{"compound": "monoclinic ordered SiSe1.5S0.5", "space_group": "Cm", "method": "PBE+D3(BJ)", "crystal density [g/cc]": 3.439, "average nearest-neighbor distance [angstrom]": 2.225, "length of lattice vector a [angstrom]": 11.13, "lattice parameter b [angstrom]": 5.754, "c [angstrom]": 5.695, "β (conventional cell) [°]": 120.5}